DFT results

r²SCAN gives Cl replacing Cu at the (101)[010] STGB in θ-CuAl2 (most stable site, one solute atom per 0.92 nm²) (remark: a lower structure of the clean boundary exists) a distance from the Cl solute to the nearest Al atom of 2.22 angstrom, a Q_Bader(Cl solute) of -1.12 e and a Cl solute Voronoi volume of 18.2 Å3.

r²SCAN gives Cl substituting for Al at the coincidence interface of Al-terminated θ-CuAl2(001) with TiN(001) (most stable site, one solute atom per 0.72 nm², matched at 1:4 surface cells, rotated by 0°, TiN strained by 0.3% and 0.3%) (remark: an idealized interface, with no sites tried inside the TiN) a distance from the Cl solute to the nearest Al atom of 2.53 angstrom, a distance from the Cl solute to the nearest Ti atom of 2.58 angstrom, a distance from the Cl solute to the nearest Cu atom of 2.80 angstrom, a distance from the Cl solute to the nearest N atom of 2.80 angstrom, a Q_Bader(Cl solute) of -0.93 e and a Cl solute Voronoi volume of 18.7 Å3.